Computed values

- beta-BaZn2As2: r²SCANh calculated least direct gap 0.98 eV, density 6.01 g/cm³
- K2CN2 [C2/m]: PBE0 volume 18.2 Å³ per atom
- Mn4Ni7Ga4 [P-43m]: r2SCAN meta-GGA density 8.03 g/cm³, energy above competing phases 39 meV/atom, cohesive energy 4.14 eV/atom, states at Fermi level 0.58 per eV per atom
- Ti5As3 [P63/mcm]: r2SCAN meta-GGA volume 15.9 Å³ per atom
- antiperovskite Mn3ZnN [Pm-3m], (100) surface: r2SCAN meta-GGA surface energy 1.34 J/m²
- LiDyS2 [P63mc]: HSE06 hybrid DFT (remark: 4f levels left out) calculated band gap 2.96 eV
- NaCuSnS3 [Cmcm]: r²SCAN+rVV10 calculated band gap 0.00 eV
- Ta5B12 [P6/mmm, #191]: GGA-PBE energy of formation -0.66 eV per atom
- CoMo(OH)6 [P1]: r²SCAN+U+rVV10 largest atomic moment 1.77 μB, magnetisation 0.34 T, lead of parallel spins over the best other order 3 meV per magnetic atom
- RbScSe2 [R-3m]: r²SCANh calculated band gap 2.35 eV
- PdCu4 [P42/m, #84]: r2SCAN meta-GGA density 9.80 g/cm³, energy above competing phases 11 meV/atom, cohesive energy 4.00 eV/atom, states at Fermi level 0.30 per eV per atom
- demicheleite-(Br) (bismuth sulfobromide): HSE06 hybrid DFT calculated band gap 2.68 eV [expt.: optical gap 1.96 eV (optical absorption)]
- Bi4O5Se [P2/c, #13], compare: mixture: PBE against the same mixture energy in PBE above the mixture of its competing phases 29 meV per atom
- LuPaO4 [I41/amd, #141]: HSE06 hybrid DFT calculated band gap 4.29 eV
- Re2Se3S [P-1]: DD-r²SCANH with spin-orbit coupling excess of the least direct gap over the band gap by DD-r2SCANH 0.02 eV
- half-Heusler YNiBi: GGA-PBE density 8.65 g/cm³, cohesive energy 4.52 eV/atom
- LaRhO3 [Pnma]: r²SCAN+rVV10 energy of formation -2.45 eV per atom
- NaNiO3 [P2/m, #10]: r²SCAN+U largest atomic moment 1.09 μB, magnetisation 0.20 T, size of the spin polarisation at Fermi level 18 %, lead of parallel spins over the best other order 117.3 meV per magnetic atom
- BaRu2B2 [I4/mmm]: r2SCAN meta-GGA density 6.63 g/cm³, cohesive energy 5.77 eV/atom, states at Fermi level 0.48 per eV per atom
- Li5Mn3F12 [P1, #1], element: Li: r²SCAN+U energy above rivals once emptied of Li 112 meV per atom
- Cs2FeO(AsO4) [C2221, #20]: r²SCAN+U density 3.89 g/cm³, energy above competing phases 35 meV/atom
- YNi2Al3 [P6/mmm, #191]: GGA-PBE energy of formation -0.66 eV per atom
- CsCuThTe3 [Cmcm, #63]: r²SCAN+rVV10 net moment 0.00 μB per atom
- Li2CaMgF6 [P21, #4]: r2SCAN meta-GGA energy of formation -3.65 eV per atom
- WFeSn [F-43m, #216]: r²SCAN+rVV10 bulk modulus 209 GPa
- Nb2CO [R-3m, #166]: GGA-PBE net moment 0.00 μB per atom
- Mg(BF4)Br [P42/ncm]: r2SCAN meta-GGA density 2.88 g/cm³, cohesive energy 4.76 eV/atom
- Ag3SO4 [Fm-3m, #225]: r²SCAN+D4 rise of pressure for each kelvin at fixed volume and 300 K by r2SCAN 4.16 MPa/K
- Zr2Cd [I4/mmm], (103) surface: r2SCAN meta-GGA surface energy 1.51 J/m²
- NiF3 (nickel trifluoride) [C2/c, #15], element: Ni: PBEsol+U+V (U and V by linear response) largest moment of an atom by PBEsol+U+V 1.09 μB
- LaGaO3 (lanthanum gallate) [I4/mcm, #140]: HSE06 hybrid DFT calculated least direct gap 5.05 eV [expt.: LaGaO3 (orthorhombic perovskite, Pnma): band gap 4.4 eV]
- NiTiTa2O8 [Cmm2]: GGA-PBE density 7.29 g/cm³, energy above competing phases 39 meV/atom, cohesive energy 6.79 eV/atom